Calculated properties

crystal & space group & system & theory & remark & result \\
\hline
bare W(110) surface & - & Mo(CO)6 adsorbed on a full inhibitor layer of bis(dimethylamino)dimethylsilane (bound by SiMe2(NMe2)2 → SiC4H12N* + C2H6N*; 1.3 per nm²), less one molecule per cell,, slab cell with a surface area of 1.48 nm² & transition-state theory on r²SCAN+rVV10 & not checked against measurements; the adsorbed molecule has taken so much charge that it has all but reacted; with estimated vibrations & activation energy for molecular desorption from the Arrhenius equation at 250 °C 5.27 eV; log10 of the prefactor of molecular desorption in s⁻¹ at 250 °C 19.5; log10[k_des,mol (s⁻¹)] at 150 °C -43.2; log10[k_des,mol (s⁻¹)] at 250 °C -31.2; log10[k_des,mol (s⁻¹)] at 350 °C -23.1 \\
baddeleyite-type hafnium(IV) oxide & - & point defect Ag_i, net spin moment: 0 μB for charge +1, 1 μB for charge 0 & r²SCAN & one charge is never the lowest (negative U); the host also self-traps holes; such energies were too low in their lab check & Eem for hole capture at q = 0 (vertical, if radiative) 3.14 eV \\
magnesium monoxide & - & point defect Br_O, charge state +1, free-carrier scattering neglected & PBEsol (partly with r²SCAN force constants) + T-matrix and Boltzmann transport & the same calculation in r2SCAN missed its lab check on dopants that give free carriers; the defect's scattering is probably a little low & critical defect concentration for a 10% drop in κL at 300 K 1.9e+19 cm^-3; critical defect concentration for a 50% drop in κL at 300 K 3.1e+20 cm^-3 \\
amorphous indium gallium oxide with an atomic In:Ga ratio of 1:1 & - & O atom (neighbours Ga at 1.87 Å (which has 4 O), In at 2.15 Å (6 O), In at 2.19 Å (6 O); 3.26 Å from the defect) at an O vacancy (charge +2; the missing O was bonded to 1 In and 2 Ga; nearest metals Ga at 1.8 Å, In at 2.3 Å, Ga at 2.7 Å, Ga at 2.8 Å and In at 3.2 Å) & r²SCAN with half a core hole & such values missed their lab check; a learned potential made the glass; includes a lasting rearrangement of the glass & E_onset(with defect) − E_onset(without defect) for the same atom's O K-edge absorption -1.05 eV; O K-edge XAS spectral centroid relative to that of the same atom in the absence of the defect 0.22 eV \\
reaction [Zn(H2O)6]²⁺ + C6H5O7³⁻ ⇌ [Zn(C6H5O7)(H2O)3]⁻ + 3 H2O in aqueous solution & - & ligand, in any protonation state: citrate & r²SCAN-D4/SMD//B3LYP-D4 with 12 explicit outer waters & the same calculation in ωB97M-V/SMD missed its lab check; the method's mean absolute error on like measurements is 1.9 log units & log10 of the association constant at 25 °C 12.9 \\
disilicon dinitride oxide & Cmc2_1, No. 36 & C_N–P_Si pair, charge 0, atom: P with 1 O at 1.60 Å, 1 C at 1.65 Å and 2 N at 1.67 to 1.68 Å, part of the defect & PBEsol ΔSCF on r²SCAN geometries & such values missed their lab check, which had only other elements & P 2p BE shift referenced to the phosphorus-on-silicon defect with charge +1 -1.81 eV \\
gaseous ZnH(SiMe3) & - & name: hydrido(trimethylsilyl)zinc & CCSD(T)//ωB97X-D3(BJ) & not checked against measurements & vertical ionization energy 8.63 eV; adiabatic ionization energy 8.05 eV \\
Ti & P63/mmc & H migration by the interstitial mechanism, no tunneling, in the fastest direction, nearly isotropic & r²SCAN + harmonic transition-state theory & this method missed its lab check on activation energies & log₁₀[D(100 °C)/(m² s⁻¹)] -14.0; log₁₀[D(400 °C)/(m² s⁻¹)] -10.4; log₁₀[D(800 °C)/(m² s⁻¹)] -8.8; effective activation energy of diffusivity, −kB d(ln D)/d(1/T), at 400 °C 0.58 eV; log10 D0 (D0 in m²/s, T = 400 °C) -6.1 \\
gaseous SeO & - & name: selenium monoxide & B2GP-PLYP-D3(BJ)//ωB97X-D3(BJ) & the singlet is spin-contaminated, so the true gap is probably about twice this & singlet energy relative to the triplet (without ZPE) 0.31 eV \\
a-InGaZnO4 obtained at a quenching rate of 270 K ps⁻¹ & - & O atom (bonded to 2 In, 1 Ga and 1 Zn; 3.02 Å from the defect) at an O vacancy (charge 0; the missing O was bonded to 2 In and 1 Ga; nearest metals Ga at 1.1 Å, In at 2.0 Å, In at 3.0 Å, Zn at 3.2 Å and In at 3.6 Å) & r²SCAN & such values missed their lab check; a learned potential made the glass; includes a lasting rearrangement of the glass & ¹⁷O quadrupolar coupling constant C_Q 2.79 MHz; asymmetry parameter η of the electric field gradient tensor 0.42 \\
dissociative attachment of a free electron to CS2 (gas phase, products CS⁻ and S) & - & - & PBE0-D3(BJ)//ωB97X-D3(BJ) & not checked against measurements & 0 K thermochemical threshold energy 4.65 eV \\
α-Al2O3 (0001) (hydroxylated, bridging OH: 15.3 nm⁻²) & - & O atom (in AlHO; bonded to H and Al) of the adsorbed product of the step (O)2AlMe* + H2O → (O)2Al(OH)* + CH4 (earlier: AlMe3 monomer binds at O-H and loses Me as CH4, then the grafted group loses Me as CH4 to another O-H), adsorbate coverage of 0.73 per nm² & PBEsol ΔSCF on r²SCAN+rVV10 geometries & not checked against measurements; the product may have lower forms & O 1s chemical shift referenced to the oxygen atom bonded to 2 H in the free H2O molecule -3.72 eV \\
amorphous Si3N4 with 4.3×10¹⁴ cm⁻² NH2 and 4.3×10¹⁴ cm⁻² NH & - & reaction [C6H5S]* + Mo(CO)6 → [C6H5S]Mo(CO)5* + CO at a full inhibitor layer of benzenethiol (bound by PhSH + NH2* → C6H5S* + NH3; 3.4 per nm²), less one molecule per cell,, slab cell with a surface area of 1.16 nm² & rev-vdW-DF2//r²SCAN+rVV10 & not checked against measurements; from a constrained structure, not a true saddle; its edge-sharing tetrahedra may be unusually reactive; one patch of a glass that a learned potential made; the slab has a lower form & transition-state energy referenced to the reactants at infinite separation 1.93 eV; reaction barrier from the adsorbed state 2.33 eV \\
germanium & Fd-3m, No. 227 & primary knock-on germanium atom, E_PKA = 51.4 eV, one run, T = 0 K, 144 atoms, CN = 4 (Ge), initial velocity along [-0.04 -0.73 1], 35° off the PKA→bonded neighbor vector, impact parameter b = 0.6 Å to Ge 4.0 Å ahead & HSE06 on r²SCAN geometries & not checked against measurements & highest potential energy of any trajectory frame, referenced to the ideal crystal 37.21 eV \\
Cu interstitial in a-Hf2Si2O5N2 & - & -1 charge state, Fermi level at the middle of the gap, averaged over supercells using the most stable site in each & PBEsol on r²SCAN geometries & not checked against measurements; a learned potential made the glass & solution energy referenced to bulk Cu 2.26 eV; insertion energy relative to an isolated Cu atom -1.81 eV \\
dissociative ionization of gaseous AsH2(CF3) by electron impact to give rearranged AsH(CF3)⁺, neutral H and 2 outgoing electrons & - & - & r²SCAN-D4//ωB97X-D3(BJ) & not checked against measurements & 0 K thermochemical threshold energy 11.89 eV \\
reaction Ti(CH3CH(CH3)O)4(g) + 3 Al(CH3)3(g) → Al3Ti(s) + 4 CH3C(CH3)O(g) + 3 CH3CCH(g) + 19/2 H2(g) & - & - & rev-vdW-DF2 & this method missed its lab check, putting depositions too far uphill & ΔE_elec of reaction 14.09 eV; Gibbs free energy change at 200 °C for gaseous reactants and products each at 1 bar 4.76 eV; Gibbs free energy change at 300 °C for gaseous reactants and products each at 1 bar 3.22 eV; Gibbs free energy change at 400 °C for gaseous reactants and products each at 1 bar 1.67 eV \\
CO adsorbed on Si-terminated C49-TiSi2(021) (axes a < c < b) & - & - & detailed balance with unit sticking on RPBE//rev-vdW-DF2 & the same calculation in rev-vdW-DF2 missed its lab check on binding energies & log10(k_des/s⁻¹) at 200 °C 9.1; log10(k_des/s⁻¹) at 300 °C 10.2; log10(k_des/s⁻¹) at 400 °C 11.0 \\
dissociation of Zr(GeH3)Cl3 into Zr(GeH3)Cl2 and Cl in the gas phase & - & - & r²SCAN-D4//ωB97X-D3(BJ) & not checked against measurements & 0 K bond dissociation energy 5.15 eV \\
the aqueous equilibrium [Sc(H2O)7]³⁺ + H3SiO4⁻ ⇌ [Sc(H3SiO4)(H2O)5]²⁺ + 2 H2O & - & ligand, in any protonation state: silicate & ωB97M-V/SMD//B3LYP-D4 with 12 explicit outer waters & this method missed its lab check; the method's mean absolute error on like measurements is 1.8 log units & log10 of the association constant at 25 °C 7.5; standard Gibbs free energy of reaction at 25 °C -42.9 kJ/mol \\
gas-phase reaction Al(C2H5)2F → Al(C2H5)F + C2H5 & - & - & CCSD(T)//PBE0-D3(BJ) & not checked against measurements & ΔH_298K of reaction 321.0 kJ/mol \\
isolated system of one neutral sulfur atom and one neutral xenon atom & - & lowest-lying state found, measured from the free-atom dissociation limit & scalar-relativistic LDA & not checked against measurements & pair potential V(r) at r = 1.2 Å 75.47 eV; pair potential V(r) at r = 1.3 Å 50.43 eV; pair potential V(r) at r = 1.4 Å 33.05 eV; pair potential V(r) at r = 1.5 Å 21.23 eV; pair potential V(r) at r = 1.6 Å 13.30 eV; pair potential V(r) at r = 1.8 Å 4.650 eV \\
nitrogen substituting for oxygen in amorphous gallium zinc oxide with Ga:Zn = 2:1 & - & charge +1, as N bonded to an O, with O bonded to Ga at 1.95 Å, Zn at 1.97 Å, and N bonded to Ga at 1.93 Å, Zn at 2.02 Å, Ga at 2.05 Å & r²SCAN & a learned potential made the glass & oxygen–nitrogen bond length 1.508 Å; highest harmonic vibrational frequency of the defect atoms (host fixed) 806 cm^-1; atoms-in-molecules (AIM) charge on that oxygen atom -0.90 e; atoms-in-molecules (AIM) charge on that nitrogen atom -0.88 e \\
cubic diamond (carbon) & - & point defect H_C, charge state +1, H relaxed off-center & GGA-PBEsol & from a small supercell, whose images affect the defect strongly & shortest H–C distance among the neighbors of H and of its initial site 1.07 Å; radial force constant for the shortest H–C contact (counting C atoms neighbouring H or its unrelaxed site) 31.6 eV/Å²; H–C distance for the 2nd to 4th nearest C atoms among the neighbors of H and of its initial site 1.98 Å; H–C bond-stretching force constant (2nd to 4th closest C atoms among the neighbours of H and of its original site) 1.1 eV/Å² \\
initially bare bixbyite-type In2O3(111) after O → 2 Br exchange at 0.6 O sites per nm² & - & A = 1.78 nm² per surface cell & r²SCAN+rVV10 & - & HOMO level of the slab's upper half relative to vacuum -6.77 eV; lowest unoccupied state in the upper half of the slab, referenced to the vacuum level -5.28 eV \\
gaseous RuMeF3 & - & name: trifluoro(methyl)ruthenium & PBE0-D3(BJ)//ωB97X-D3(BJ) & not checked against measurements; a ground state's spin is unsure & vertical ionization energy 10.06 eV; EA_vert 2.01 eV; adiabatic electron affinity 3.03 eV \\
additional H atom in a-Ti37Al27C36 & - & in one cell, at the highest saddle of the easiest endless path, with nearby atoms Al 1.66, Ti 1.83, C 2.14 Å away, without zero-point energy & PBEsol on rescaled r²SCAN geometries & not checked against measurements; for H in metallic glasses such barriers are mostly above the measured ones; a learned potential made the glass & permeation activation energy (per atom, referenced to gas-phase H2) 0.50 eV; Ea,diff 1.08 eV \\
the reaction CHCHCHCHCHCC* + O* → CCHCHCHCHCC* + OH* on Mo(110) & - & - & harmonic transition-state theory on rev-vdW-DF2 & this method missed its lab check on barriers & log₁₀(k1/s⁻¹), forward step, per site with θ = 1 for each adsorbed reactant, T = 200 °C -2.4; log₁₀(k1/s⁻¹), forward step, per site with θ = 1 for each adsorbed reactant, T = 300 °C 0.2; log₁₀(k1/s⁻¹), forward step, per site with θ = 1 for each adsorbed reactant, T = 400 °C 2.1; log10 of the reverse rate constant in s⁻¹ at 300 °C, per site at unit coverages 7.4 \\
gas-phase dissociative electron attachment e⁻ + ZrEtCl → ZrCl⁻ + C2H5 & - & - & ωB97M-V//ωB97X-D3(BJ) & not checked against measurements; a ground state's spin is unsure & 0 K thermochemical threshold energy 1.83 eV \\
the gas-phase dissociative electron attachment e⁻ + TaCl3(NEtMe) → TaCl3 + NEtMe⁻ & - & - & ωB97M-V//ωB97X-D3(BJ) & not checked against measurements; a ground state's spin is unsure; spin-contaminated & 0 K thermochemical threshold energy 3.16 eV \\
GaN (wurtzite), Zn content 4.17% and Ge content 4.17% of cation sites & - & zero pressure, one Ga44Zn2Ge2N48 SQS & HSE06 & not checked against measurements & κ⊥ (static, perpendicular to c, fixed strain) 9.36; ε∥(0) for E ∥ c at fixed strain 10.38 \\
amorphous TiO2 with 4.1 OH per 100 Å² of surface & - & reaction [C4H9O3P]H* + Ru(EtCp)2 → [C4H9O3P]Ru(EtCp)* + EtCpH (Ru(EtCp)2 = bis(ethylcyclopentadienyl)ruthenium) at a full inhibitor layer of butylphosphonic acid (bound by BuPO3H2 + OH* → PC4H10O3* + H2O; 3.4 per nm²), in-plane cell area 1.46 nm², pressure of the gas 10 Pa & transition-state theory on HSE06-D3(BJ)//r²SCAN+rVV10 & not checked against measurements; one patch of a glass that a learned potential made; with estimated vibrations & log10(r_net / s⁻¹) per site at 150 °C, competing reactions neglected -26.5; log10(r_net / s⁻¹) per site at 250 °C, competing reactions neglected -21.8; log10(r_net / s⁻¹) per site at 350 °C, competing reactions neglected -18.5 \\